Calculated properties

A vanadium dopant on an aluminum site in alpha-aluminum oxide (neutral, 2 unpaired electrons, 1e20 defects/cm³, averaged over directions) was studied in HSE06 (partly with r²SCAN force constants) + T-matrix and Boltzmann transport (remark: the same calculation in r2SCAN missed its lab check; leaves out scattering by the defect's spin or reorientation), where its relative lowering of the 300 K lattice thermal conductivity equals 7.4 % and its defect-induced thermal resistivity at room temperature equals 2.2 m K/kW. Bi on As's site in zinc-blende InAs in F-43m (neutral, 1e20 defects/cm³) was studied in r²SCAN + T-matrix and Boltzmann transport (remark: this method missed its lab check; the host's gap nearly or wholly closes in this functional), where its relative lowering of the 300 K lattice thermal conductivity equals 45 % and its defect-induced thermal resistivity at room temperature equals 33 m K/kW. Within HSE06 (partly with r²SCAN force constants) + T-matrix and Boltzmann transport, an arsenic dopant on an oxygen site in indium gallium zinc oxide in R3m (ordered model, (1 Ga + 3 Zn)-coordinated O site, charge -1, no free-carrier scattering, 1e20 defects/cm³, averaged over directions) (remark: the same calculation in r2SCAN missed its lab check on dopants that give free carriers; the defect's scattering is probably a little low; the change in the bonds probably reaches beyond the atoms calculated; the real, disordered material conducts heat much less well; probably a little high, from the phonon mesh) is found to have a relative lowering of the 300 K lattice thermal conductivity of 30 % and a defect-induced thermal resistivity at room temperature of 17 m K/kW. A sulfur dopant on an oxygen site in monoclinic gallium(III) oxide (threefold (two octahedral Ga neighbors) O site, charge +2, S relaxed off the site, no free-carrier scattering, 1e20 defects/cm³, averaged over directions) was studied in PBEsol (partly with r²SCAN force constants) + T-matrix and Boltzmann transport (remark: the same calculation in r2SCAN missed its lab check on dopants that give free carriers; the defect's scattering is probably a little low; probably a little high, from the phonon mesh), where its relative lowering of the 300 K lattice thermal conductivity equals 21 % and its defect-induced thermal resistivity at room temperature equals 16 m K/kW.